Computed values

Cd₂STe (space group Pmc2₁, orthorhombic), (010)-oriented surface, d_slab = 7.5 Å | HSE06 | calculated band gap Eg: 1.70 eV
gallium tin antimonide GaSn₂Sb (space group I4̄2d, tetragonal), In-for-Ga substitution, 1 out of 8 | HSE06 (remark: doubtful: it includes the strain energy of another functional's geometry) | substitution energy E_sub: 0.23 eV
Sr₂OTe (space group Cmcm, orthorhombic), (110)-oriented surface, d_slab = 8.1 Å | PBEsol | E_vac − E_VBM: 4.17 eV
YPt2Sn, (10-10) film, about 12 Å thick | HSE06 | density of states within about 0.2 eV of the Fermi energy: 0.338 states/eV per atom
magnesium tantalum sulfide MgTa₂S₄ (space group Imm2, orthorhombic), neutral missing S atom (4-fold site), pure-element reservoirs, 35-atom supercell | HSE06 (remark: doubtful: it includes the strain energy of another functional's geometry) | E_f: 3.77 eV
MgZn₇S₇Te (space group P1, triclinic), In-for-Zn substitution (site 3 of 7), 1 out of 14 | r2SCAN | substitution energy E_sub: 1.96 eV
TiNbWAl₅ intermetallic (space group P4/mmm, tetragonal), Re-for-W substitution, 1 out of 4 | PBEsol | density of states within about 0.4 eV of the Fermi energy: 0.609 states/eV per atom
palladium selenide Pd₅Se₄ (space group P2₁/c, monoclinic), (010)-oriented surface, d_slab = 9.2 Å | PBEsol | density of states within about 0.2 eV of the Fermi energy: 0.583 states/eV per atom
VRh2Ga (space group I4/mmm), Ag substituting for Rh, 1 in 16 | PBEsol+DMFT | maximum long-time d-shell magnetic moment in the paramagnetic phase: 0.653 μ_B | max. d-shell μ_inst: 1.934 μ_B
IrAsTe (space group P2₁/c, monoclinic) | GW (G0W0 from r2SCAN) | calculated direct band gap: 1.469 eV
lutetium scandium hafnium nitride Lu₃ScHfN₄ (space group Cm, monoclinic) | r2SCAN | mean nearest-neighbour (NN) distance of scandium for a coordination number of 5: 2.317 angstrom | mean nearest-neighbour (NN) distance of lutetium for a coordination number of 5: 2.344 angstrom
rhombohedral Ni₃Se₂, (101̄0)-oriented surface, d_slab = 5.1 Å | HSE06 | density of states within about 0.2 eV of the Fermi energy: 0.236 states/eV per atom
titanium indium sulfide Ti₃InS₆ (space group P3̄m1, trigonal), O-for-S substitution (site 1 of 3), 1 out of 24 | GFN1-xTB (tight binding) | density of states within about 0.4 eV of the Fermi energy: 1.663 states/eV per atom
magnesium cobalt bismuth oxide MgCo₂BiO₆ (space group R3, rhombohedral), neutral missing Co atom (site 1 of 2), pure-element reservoirs, 40-atom supercell | r2SCAN+rVV10 | E_f: 3.30 eV
NiTeO4 (space group Imma), (110) surface, 6.4 Å film | r2SCAN (remark: not the ground state) | calculated band gap Eg: 0.55 eV
HfGeO4 (space group P4/nbm), (100) surface, 12.7 Å film | HSE06 | E_vac − E_VBM: 8.65 eV
Ga₃Al₂P₃Sb₂ (space group R3m, rhombohedral) | r2SCAN+D3(BJ)+SOC (remark: doubtful: it includes the strain energy of another functional's geometry) | heat of formation: -0.36 eV per atom
NbCl2BrI (space group Immm) | GW (G0W0 from r2SCAN) | calculated width of the largest electronic gap close to EF: 2.181 eV | calculated HOMO-LUMO gap: 2.181 eV
GaAl₃BAs₅ (space group R3m, rhombohedral), (112̄0)-oriented surface, d_slab = 3.9 Å | HSE06 | electron affinity: 3.61 eV
niobium carbide Nb₃C₂ (space group P4/mbm, tetragonal) | PBEsol | c33: 461.7 GPa | c44: 148.9 GPa | VRH Poisson's ratio: 0.266 | aggregate compressional wave velocity VP: 7.544 km s⁻¹ | polycrystalline shear wave velocity: 4.259 km s⁻¹ | Debye temperature from elastic wave velocities: 618.9 K
Ir2PdSn4 (space group R-3m) | r2SCAN | cell volume per atom: 20.6 Å3/atom
MoPt₅ intermetallic (space group P6̄2m, hexagonal), (101̄0)-oriented surface, d_slab = 12.4 Å | r2SCAN+SOC (remark: doubtful: it includes the strain energy of another functional's geometry) | specific surface energy: 2.09 J/m²
lanthanum nickel aluminum germanide La₂Ni₃AlGe₄ (space group P4̄m2, tetragonal) | r2SCAN | unit cell dimension a: 4.164 angstrom | c: 10.20 angstrom
Pb₃SnS₃Se (space group R3m, rhombohedral), neutral antisite S on the Se sublattice, pure-element reservoirs, 32-atom supercell | PBEsol | E_f: -0.04 eV
Ru₂CoAl₂ intermetallic (space group I4/mmm, tetragonal) | PET-OMat-S (machine-learned potential) | Hill shear modulus: 79.14 GPa | Young's modulus (Voigt–Reuss–Hill average): 206.0 GPa | c11: 220.8 GPa | c12: 157.4 GPa | c13: 138.2 GPa | c33: 248.6 GPa
As₄S₃Te₃ (space group Cm, monoclinic), atomically thin sheet, 1-layer slab | r2SCAN+D3(BJ) | calculated direct band gap: 1.270 eV
KSnBr3 (space group Cmcm) | PBEsol | bulk elastic modulus: 20 GPa
Ni3GeS2Se2 (space group C2), Au substituting for Ni (site 2 of 2), 1 in 12 | BEEF-vdW (remark: doubtful: it includes the strain energy of another functional's geometry) | substitution energy E_sub: 0.91 eV
Sc₄HfAl₂ intermetallic (space group R3̄m, rhombohedral), (0001)-oriented surface, d_slab = 7.3 Å | r2SCAN+SOC | work function Φ: 2.82 eV
Lu₂Ni₂In intermetallic, (100) slab, ~7 Å thick, outermost Lu replaced by Sc | HSE06 | density of states within about 0.2 eV of the Fermi energy: 0.389 states/eV per atom
ScAsS (space group P4/nmm, tetragonal), (100)-oriented surface, d_slab = 5.5 Å | HISS | calculated band gap Eg: 0.00 eV
copper mercury indium sulfide CuHg₂InS₄ (space group Pmn2₁, orthorhombic), Pb-for-Cu substitution, 1 out of 4 | PET-OMat-S (machine-learned potential) | substitution energy E_sub: 0.40 eV